## MnFeCo20Ni2 (Amm2, No. 38)
BEEF-vdW results
remark: doubtful: it includes the strain energy of another functional's geometry
ΔE_f: 0.1 eV per atom

## Lu2Te3 (R-3, No. 148)
optB88-vdW results
computed smallest direct gap: 1.205 eV

## L12 NbRu3 (Pm-3m), Ag substituting for Nb, 1 in 8
r2SCAN+rVV10 results
N(E) within ~0.4 eV of E_F: 1.069 states/eV per atom

## Ta2Co (I4/mcm), Sn substituting for Co, 1 in 8
hybrid DFT (HSE06) results
energy of substitution: 0.7 eV

## Ir3RhIn4 (I4/mmm, No. 139), neutral antisite iridium on the indium sublattice (Ir_In), 32 atoms/cell
HSEsol results
N(E) within ~0.4 eV of E_F: 0.400 states/eV per atom

## (100) CaAg2GeS4 surface (I222, No. 23), 10.2 Å thick layer
hybrid DFT (HSE06) results
surface energy γ: 0.3 J m-2

## ScNi7 (P-6m2), neutral Ni vacancy (site 2 of 3), 24-atom cell
optB86b-vdW results
N(E) within ~0.4 eV of E_F: 1.387 states/eV per atom
spin polarisation of the electronic states near the Fermi level: -31.00 %
total magnetic moment per cell: 5.652 μB
largest single-site spin moment (m_max): 0.385 μB

## SbTe5 (P2/m, No. 10), neutral vacancy on the tellurium sublattice (V_Te) (next to 6 Te), antimony-rich, 48 atoms/cell
MS0 results
remark: doubtful: it includes the strain energy of another functional's geometry
energy of formation: 0.9 eV

## (11-20) Ga4NP2As surface (P3m1, No. 156), 7.4 Å thick layer
HLE17 results
VBM depth below vacuum: 6.4 eV

## Ti3PdNi2 (P4/mmm, No. 123)
PET-OMat-S (machine-learned potential) results
C44: 55.76 GPa
VRH Poisson's ratio: 0.424
polycrystalline longitudinal sound velocity: 4.885 km s⁻¹
polycrystalline shear wave velocity: 1.776 km s⁻¹
Θ_D (elastic): 247.6 K

## KSrBr3 (Cmcm), (100) surface, 8.8 Å film
HISS+SOC results
computed smallest direct gap: 5.085 eV

## CaGeO3 (C2/c)
hybrid DFT (HSE06) results
lattice parameter along the a axis: 10.37 angstrom
unit cell dimension b: 9.730 angstrom
c lattice constant: 5.482 angstrom

## (010) Hg3Zn2SeTe4 surface (Imm2, No. 44), 4.4 Å thick layer
hybrid DFT (HSE06) results
electron affinity (EA): 3.4 eV

## GeAs2Te4 (R-3m, No. 166), substitutional antimony on the germanium site (Sb_Ge), substitution level 1/4
rVV10 results
computed energy gap between occupied and unoccupied states: 0.000 eV

## 1T-NbSe2
DFT (PBEsol) results
N(E) within ~0.4 eV of E_F: 0.543 states/eV per atom

## NbMo3S2Se6 (Cm), neutral Se-on-Mo antisite (site 1 of 3), 24-atom cell
r2SCAN+D3(BJ) results
average outward displacement of the defect's nearest neighbors: 0.101 angstrom
largest displacement of a host atom: 0.159 angstrom

## (100) V7Sn surface (I4/mmm, No. 139), 4.3 Å thick layer
r2SCAN+SOC results
work function: 4.3 eV

## BaPtIrGe2 (I-4m2, No. 119), neutral iridium self-interstitial (Ir_i), 25 atoms/cell
hybrid DFT (HSE06) results
N(E) within ~0.4 eV of E_F: 0.261 states/eV per atom

## TaNb3AsP3 (Cm, No. 8), neutral antisite arsenic on the phosphorus sublattice (As_P) (site 6 of 6), 32-atom cell, chemical potentials of the pure elements
r2SCAN+SOC results
energy of formation: 0.8 eV

## NbMoSi (Pnma, No. 62)
SCAN+rVV10 results
computed VBM–CBM gap: 0.0 eV

## MoCo3Si5 (P3m1, No. 156)
r2SCAN+rVV10 results
N(E) within ~0.2 eV of E_F: 0.208 states/eV per atom

## Be12Fe (I4/mmm), Cu substituting for Fe, 1 in 4
HISS results
N(E) within ~0.4 eV of E_F: 0.113 states/eV per atom

## (100) Pt2Ag5 surface (C2/m, No. 12), 8.9 Å thick layer
r2SCAN+rVV10 results
remark: doubtful
N(E) within ~0.2 eV of E_F: 0.275 states/eV per atom

## La3AuAl3Si2 (P31m, No. 157), neutral antisite lanthanum on the aluminum sublattice (La_Al), 27-atom cell, chemical potentials of the pure elements
DFT (r2SCAN) results
energy of formation: 0.9 eV

## tetragonal YNbO4
DFT (r2SCAN) results
ΔE_f: -3.5 eV per atom

## Cu21SiGe2 (Immm, No. 71)
DFT (r2SCAN) results
mass density: 8.882 g cm⁻³
mean distance to the closest neighbouring atom: 2.531 angstrom
lattice parameter along the a axis: 5.099 angstrom
unit cell dimension b: 7.228 angstrom
c lattice constant: 15.29 angstrom
average nearest-neighbor distance around Si (CN = 12): 2.524 angstrom

## Sc2IrCrO8 (Cmmm, No. 65), neutral vacancy on the scandium sublattice (V_Sc), 24 atoms/cell
DFT (r2SCAN) results
largest single-site spin moment (m_max): 1.300 μB

## (11-20) La2NiCuO6 surface (R-3, No. 148), 5.4 Å thick layer
DFT (r2SCAN) results
magnetic moment: 0.1 μB per atom

## Sr8BiSb5 (I-4), neutral Bi-on-Sb antisite (site 1 of 2), 28-atom cell, from the pure elements
DFT (PBEsol) results
energy of formation: 0.3 eV

## Ag5ZnIn (P4/mmm, No. 123), substitutional magnesium on the indium site (Mg_In), substitution level 1/4
hybrid DFT (HSE06) results
remark: doubtful: it includes the strain energy of another functional's geometry
energy of substitution: -0.4 eV

## ScPt2Si2 (P4/nmm), Zr substituting for Sc, 1 in 8
DFT (r2SCAN) results
lattice parameter along the a axis: 3.898 angstrom
c lattice constant: 10.61 angstrom
average distance from the impurity site to the 16 nearest atoms: 3.150 angstrom
per-atom volume change ΔV/V_0: -0.241 %

## Pb8Cd4Sn4AsTe15 (Cm, No. 8)
DFT (PBEsol) results
lattice parameter along the a axis: 17.63 angstrom
unit cell dimension b: 8.819 angstrom
c lattice constant: 12.61 angstrom